First-principles data

According to PBEsol, Zn substituting for Cd (site 2 of 2) in CdHgSe2 (space group P3m1) (1 in 8) has a lattice constant a of 4.305 Å, a lattice constant c of 14.06 Å, a mean distance from the doped site to its 4 nearest neighbours of 2.484 Å and a change in volume per atom of -1.440 %.
According to LDA, a neutral Sn-on-Pb antisite in PbSnO2 (space group P4mm) (32-atom cell, from the pure elements) (remark: doubtful: it includes the strain energy of another functional's geometry) has a defect formation energy of -0.2 eV.
According to AM05, the (001) surface plane of orthorhombic Ag2CuAl2 (space group No. 71) (t_film = 13.6 Å) (remark: doubtful) has a density of states within about 0.2 eV of the Fermi level of 0.446 states/eV per atom.
According to PBEsol+D3, the (100) surface plane of tetragonal Ga3PSb2 (space group No. 119) (t_film = 4.2 Å) has an ionization potential of 4.8 eV.
According to LDA, the (010) surface plane of C54 titanium disilicide (space group No. 70) (t_film = 4.1 Å) has a work function of 4.6 eV. When TiSi2 (Fddd) is measured, the work function is 4.1 eV.
At the PBEsol level, orthorhombic Mg3ZnTeSe3 (space group No. 74) (remark: doubtful: the cell and its end members may not have kept one structure) shows an energy of mixing from Mg3ZnTe4 and Mg3ZnSe4 in the Cmmm structure of 26.43 meV/atom.
According to PBE, the (100) surface plane of orthorhombic TiTaRu2 (space group No. 51) (t_film = 4.4 Å) has a mean distance to the nearest neighbour of 2.549 Å, a distance between the film's outermost nuclei of 2.163 Å and a shortest distance between two atoms of 2.536 Å.
According to PBE, the (11-20) surface plane of rhombohedral ordered GaP0.5As0.5 (space group No. 160) (t_film = 9.7 Å) has an electron affinity of 4.1 eV.
At the PBEsol level, a neutral missing boron atom (4-fold site) in trigonal B2NP (space group No. 156) (vs. pure elements, 36 atoms/cell) shows a defect formation energy of 0.5 eV.
According to r2SCAN, the (110) surface plane of cubic Ni2MgSn (space group No. 225) (t_film = 8.6 Å) has a work function of 4.1 eV.
According to PBEsol, rhenium at the tungsten position in D019 WIr3 (site fraction 1/6) has a substitution energy of 0.9 eV.
According to LAK, silver at the magnesium position (site 2 of 2) in trigonal Mg4GeSnO8 (space group No. 156) (site fraction 1/8) has a net spin moment of the cell of 1 μB and a largest spin moment on one atom of 0.476 μB.
At the r2SCAN level, Ge substituting for Si (site 5 of 7) in MoCoNi3Si7 (space group R3m) (1 in 21) shows a substitution energy of 0.6 eV.
According to PET-MAD-S 1.6 (machine-learned potential), vanadium at the tungsten position (next to 10 Si) in orthorhombic ordered WGe0.5Si1.5 (space group No. 65) (site fraction 1/8) has a substitution energy of -0.4 eV.
At the PBE level, neutral gallium on the tantalum site in rhombohedral GaTaC2 (space group No. 160) (28 atoms/cell) (remark: doubtful: the moment doesn't fit the electron count, so bands are partly filled on this k-mesh) shows a net spin moment of the cell of 1.113 μB and a largest spin moment on one atom of 0.114 μB.
At the PBE level, a neutral missing zirconium atom in a sheet of Zr2TiSe6 (vs. pure elements, 36 atoms/cell) (remark: doubtful) shows a defect formation energy of 6.7 eV.
At the PET-OMAD-S (machine-learned potential) level, a neutral missing aluminum atom (4-fold site) in tetragonal BaAl4 (space group No. 139) (45-atom supercell, Al-rich conditions) shows a defect formation energy of 1.2 eV.
At the PET-OMAD-S (machine-learned potential) level, the (10-10) surface of VMoC2 (space group R-3m) (3.5 Å film) shows a surface energy of 2.6 J/m².
At the PET-OMAD-S (machine-learned potential) level, tetragonal Li2SrGeS4 (space group No. 121) shows a shear modulus (Hill average) of 21.52 GPa, a Young's modulus (Hill average) of 55.24 GPa, an elastic constant C11 of 84.23 GPa, an elastic constant C12 of 28.44 GPa, an elastic constant C13 of 29.04 GPa and an elastic constant C33 of 51.70 GPa.
According to PBE, the (001) surface plane of monoclinic ordered Ge0.25Si0.75 (space group No. 12) (hydrogen-terminated film, 13.4 Å thick) has an ionization potential of 4.7 eV.
According to MACE-MPA-0 (machine-learned potential), a neutral missing arsenic atom in tetragonal ordered AlAs0.4Sb0.6 (space group No. 119) (vs. pure elements, 30 atoms/cell) has a defect formation energy of 3.3 eV.
According to PBEsol, a neutral missing cadmium atom in trigonal ordered Mg0.5Cd0.5Te (space group No. 156) (36 atoms/cell) (remark: doubtful) has a net spin moment of the cell of 0.229 μB and a largest spin moment on one atom of 0.026 μB.
According to PBEsol, tetragonal Si3GeSn2 (space group No. 119) has a shear modulus (Hill average) of 42.54 GPa, a Young's modulus (Hill average) of 105.4 GPa, an elastic constant C11 of 129.8 GPa, an elastic constant C12 of 24.53 GPa and an elastic constant C13 of 46.81 GPa.
At the r2SCAN level, rhombohedral InGaSbBi (space group No. 160) shows a density of states within about 0.4 eV of the Fermi level of 0.085 states/eV per atom.
According to PBE, Rb4MoSe2S2 (space group Cmm2) has a net moment of 0.2 μB per atom.
According to PBEsol, the (010) surface plane of orthorhombic TaWGe2Si2 (space group No. 38) (t_film = 9.3 Å) has a mean distance to the nearest neighbour of 2.598 Å, a distance between the film's outermost nuclei of 7.381 Å and a shortest distance between two atoms of 2.491 Å.
At the MACE-MPA-0 (machine-learned potential) level, a neutral H interstitial in NbN (space group I41md) (36-atom cell, N-rich) shows a defect formation energy of 0.5 eV.
According to PBE, hexagonal La2Pd4Zn3Ge3 (space group No. 191) has a density of states within about 0.4 eV of the Fermi level of 0.430 states/eV per atom.
According to PBEsol, orthorhombic CoCuAl2 (space group No. 31) has a volume of 12 Å³ per atom.
At the LDA level, rhombohedral MoSeTe (space group No. 160) shows a mean electron mass of 0.49 electron masses.
At the PBEsol level, FeCo2Ni3 (space group C2/m) shows a lattice constant a of 4.246 Å, a lattice constant b of 7.358 Å, a lattice constant c of 4.276 Å, a density of 9.216 g/cm³, a mean distance to the nearest neighbour of 2.443 Å and a β of the conventional cell of 109.3 °.
According to LAK, the (11-20) surface plane of rhombohedral ordered Ga0.6Al0.4Sb (space group No. 160) (t_film = 8.7 Å) has an electron affinity of 3.9 eV.